Calculated properties

phonons at Γ and the response to a field (r²SCAN) gives chalcopyrite copper aluminum sulfide a static permittivity, as AMSET was given it of 7.9 and a polar phonon's effective energy of 54 meV.

phonons at Γ and the response to a field (r²SCAN+rVV10) gives Si3As4 (space group P-43m) (temperature: 600, carriers: holes, doping: 19) a static permittivity, as AMSET was given it of 14.6 and a polar phonon's effective energy of 42 meV.

phonons at Γ and the response to a field (r²SCAN) gives SrLa2O4 (space group Fd-3m) a static permittivity, as AMSET was given it of 16.8 and a polar phonon's effective energy of 59 meV.

phonons at Γ and the response to a field (r²SCAN) predicts that α-BaZn₂As₂ (space group Pnma) has a static permittivity, as AMSET was given it of 22.7 and a polar phonon's effective energy of 21 meV.

phonons at Γ and the response to a field (r²SCAN) gives Y₂O₂(O₂) (space group C2/m) a static permittivity, as AMSET was given it of 11.6 and a polar phonon's effective energy of 66 meV.

phonons at Γ and the response to a field (r²SCAN+rVV10) gives AgBi₂Se₃Cl (space group P2₁/m) a static permittivity, as AMSET was given it of 70.6 and a polar phonon's effective energy of 17 meV.

phonons at Γ and the response to a field (r²SCAN) predicts that chalcopyrite cadmium silicon diphosphide (temperature: 300, bands: hse06, carriers: holes, doping: 19) has a static permittivity, as AMSET was given it of 12.1 and a polar phonon's effective energy of 38 meV.

phonons at Γ and the response to a field (r²SCAN+rVV10) gives the calcium tin selenide Ca₃SnSe₄ (space group P4/mmm) a static permittivity, as AMSET was given it of 101.9 and a polar phonon's effective energy of 20 meV.

phonons at Γ and the response to a field (r²SCAN+rVV10) gives As2Se3 (space group Pnma) a static permittivity, as AMSET was given it of 89.4 and a polar phonon's effective energy of 17 meV.

phonons at Γ and the response to a field (r²SCAN+rVV10) predicts that the magnesium cadmium telluride Mg₃CdTe₄ (space group P4̄3m) has a static permittivity, as AMSET was given it of 7.9 and a polar phonon's effective energy of 28 meV.

phonons at Γ and the response to a field (r²SCAN+rVV10) predicts that AgMgGaTe3 (space group Cm) has a static permittivity, as AMSET was given it of 10.2 and a polar phonon's effective energy of 26 meV.

phonons at Γ and the response to a field (r²SCAN+U) gives the strontium copper oxide Sr₄Cu₂O₇ (space group P2₁/c) a static permittivity, as AMSET was given it of 14.0 and a polar phonon's effective energy of 42 meV.

phonons at Γ and the response to a field (r²SCAN) gives MgCd2O3 (space group P-3m1) (temperature: 300, bands: hse06, carriers: holes, doping: 19) a static permittivity, as AMSET was given it of 15.6 and a polar phonon's effective energy of 63 meV.

phonons at Γ and the response to a field (r²SCAN+rVV10) gives monoclinic Cu₂SiS₃ (space group Cc) a static permittivity, as AMSET was given it of 9.7 and a polar phonon's effective energy of 49 meV.

phonons at Γ and the response to a field (r²SCAN+rVV10) gives gallium(III) antimonide-I a static permittivity, as AMSET was given it of 16.3 and a polar phonon's effective energy of 29 meV.

phonons at Γ and the response to a field (r²SCAN+rVV10) predicts that the potassium niobium selenide KNbSe₂ (space group P6₃/mmc) has a static permittivity, as AMSET was given it of 12.3 and a polar phonon's effective energy of 24 meV.